gas-phase ion-pair formation e⁻ + Te(NH2)(NEt2) → Te(NH2)⁻ + NEt2⁺ (rearranged) + e⁻ | ωB97M-V//ωB97X-D3(BJ) (remark: not checked against measurements) | thermodynamic threshold energy at 0 K: 5.33 eV
gas-phase ion-pair formation e⁻ + SeCl(OtBu) → SeCl⁻ + OtBu⁺ (rearranged) + e⁻ | B2GP-PLYP-D3(BJ)//ωB97X-D3(BJ) (remark: not checked against measurements) | thermodynamic threshold energy at 0 K: 5.88 eV
gas-phase ion-pair formation e⁻ + Mg(NMe2)(OH) → Mg(OH)⁻ + NMe2⁺ (rearranged) + e⁻ | CCSD(T)//ωB97X-D3(BJ) (remark: not checked against measurements) | thermodynamic threshold energy at 0 K: 7.51 eV
gas-phase dissociative electron attachment e⁻ + Cr(CO)4(SMe2) → Cr(CO)3(SMe2)⁻ + CO | r²SCAN-D4//ωB97X-D3(BJ) (remark: not checked against measurements; the double hybrid and the other functionals disagree) | thermodynamic threshold energy at 0 K: 0.64 eV
the gas-phase dissociative electron attachment e⁻ + La(NH2)(OiPr)2 → La(OiPr)2 + NH2⁻ | B2GP-PLYP-D3(BJ)//ωB97X-D3(BJ) (remark: not checked against measurements) | thermodynamic threshold energy at 0 K: 3.13 eV
gas-phase dissociative electron attachment e⁻ + V(NtBu)Cl3 → V(NtBu)Cl2 + Cl⁻ | PBE0-D3(BJ)//ωB97X-D3(BJ) (remark: not checked against measurements; the double hybrid and the other functionals disagree) | thermodynamic threshold energy at 0 K: -0.09 eV
gas-phase dissociative ionization e⁻ + ScPhCl2 → ScPhCl⁺ + Cl + 2 e⁻ | CCSD(T)//ωB97X-D3(BJ) (remark: not checked against measurements) | thermodynamic threshold energy at 0 K: 11.48 eV
electron-impact dissociative ionization of gaseous Mg(OH)(Me-amd) to neutral Mg(OH) and a rearranged Me-amd⁺ cation, with 2 electrons leaving, Me-amd: N,N'-dimethylacetamidinato | B2GP-PLYP-D3(BJ)//ωB97X-D3(BJ) (remark: not checked against measurements) | thermodynamic threshold energy at 0 K: 12.51 eV
the gas-phase dissociative ionization e⁻ + NbF5(NCMe) → NbF4(NCMe) + F⁺ + 2 e⁻, NCMe: acetonitrile | PBE0-D3(BJ)//ωB97X-D3(BJ) (remark: not checked against measurements) | thermodynamic threshold energy at 0 K: 22.58 eV
gas-phase dissociative electron capture by Nb(iPr)F4 to NbF4 + the isopropyl carbanion | PBE0-D3(BJ)//ωB97X-D3(BJ) (remark: not checked against measurements) | thermodynamic threshold energy at 0 K: 2.43 eV
gas-phase ion-pair formation e⁻ + Sb(NMe2)2 → Sb(NMe2)⁻ + NMe2⁺ (rearranged) + e⁻ | ωB97M-V//ωB97X-D3(BJ) (remark: not checked against measurements) | thermodynamic threshold energy at 0 K: 6.76 eV
gas-phase dissociative electron attachment e⁻ + YH(NEtMe)2 → Y(NEtMe)2⁻ + H | PBE0-D3(BJ)//ωB97X-D3(BJ) (remark: not checked against measurements) | thermodynamic threshold energy at 0 K: 2.31 eV
gas-phase dissociative electron attachment e⁻ + NbCl5(NMe3) → NbCl4(NMe3) + Cl⁻ | B2GP-PLYP-D3(BJ)//ωB97X-D3(BJ) (remark: not checked against measurements) | thermodynamic threshold energy at 0 K: -0.64 eV
gas-phase ion-pair formation e⁻ + PdCl2(tmeda) → PdCl2⁻ + tmeda⁺ + e⁻, tmeda: tetramethylethylenediamine | ωB97M-V//ωB97X-D3(BJ) (remark: not checked against measurements) | thermodynamic threshold energy at 0 K: 6.15 eV
gas-phase dissociative ionization e⁻ + Si(NMe2)2(OH) → Si(NMe2)2⁺ + OH + 2 e⁻ | CCSD(T)//ωB97X-D3(BJ) (remark: not checked against measurements) | thermodynamic threshold energy at 0 K: 10.96 eV
gas-phase dissociative electron attachment e⁻ + NbHEt4 → NbHEt3 + C2H5⁻ | ωB97M-V//ωB97X-D3(BJ) (remark: not checked against measurements) | thermodynamic threshold energy at 0 K: 2.10 eV
gas-phase dissociative electron attachment e⁻ + ScCl3(PMe3) → ScCl2(PMe3)⁻ + Cl | r²SCAN-D4//ωB97X-D3(BJ) (remark: not checked against measurements) | thermodynamic threshold energy at 0 K: 4.87 eV
gas-phase dissociative electron attachment e⁻ + TiCl4(NCMe) → TiCl3(NCMe)⁻ (rearranged) + Cl, NCMe: acetonitrile | r²SCAN-D4//ωB97X-D3(BJ) (remark: not checked against measurements) | thermodynamic threshold energy at 0 K: 0.97 eV
gas-phase dissociative electron attachment e⁻ + c-C4H3F5 → C4H3F4 (SMILES F[C]1CC(F)C1(F)F) + F⁻, parent molecule: 1,1,2,2,3-pentafluorocyclobutane | CCSD(T)//ωB97X-D3(BJ) (remark: not checked against measurements) | thermodynamic threshold energy at 0 K: 1.75 eV
the gas-phase dissociative electron attachment e⁻ + TeCl(NEt2) → Te(NEt2) + Cl⁻ | ωB97M-V//ωB97X-D3(BJ) (remark: not checked against measurements) | thermodynamic threshold energy at 0 K: -0.85 eV
the gas-phase dissociative electron attachment e⁻ + NiMe2(tmeda) → NiMe2⁻ + tmeda, tmeda: tetramethylethylenediamine | ωB97M-V//ωB97X-D3(BJ) (remark: not checked against measurements) | thermodynamic threshold energy at 0 K: 0.13 eV
the gas-phase dissociative electron attachment e⁻ + SbH2(OSiMe3) → SbH(OSiMe3)⁻ + H | r²SCAN-D4//ωB97X-D3(BJ) (remark: not checked against measurements) | thermodynamic threshold energy at 0 K: 1.36 eV
gas-phase ion-pair formation e⁻ + HNsBu2 → CH3CH2CH(CH3)NH⁺ (rearranged) + CH3CHCH2CH3⁻ + e⁻, parent molecule: di-sec-butylamine | CCSD(T)//ωB97X-D3(BJ) (remark: not checked against measurements) | thermodynamic threshold energy at 0 K: 8.38 eV
gas-phase dissociative electron attachment e⁻ + Sc(NH2)(NEtMe)2 → Sc(NEtMe)2⁻ + NH2 | ωB97M-V//ωB97X-D3(BJ) (remark: not checked against measurements) | thermodynamic threshold energy at 0 K: 3.78 eV